Simulation summary

Sb4Te2S (R-3m) by rVV10 => formation energy -0.15 eV/atom
Fe2TlS2 (I4/mmm, No. 139) by LDA (VWN) => density of states within about 0.2 eV of the Fermi level 0.336 states/eV per atom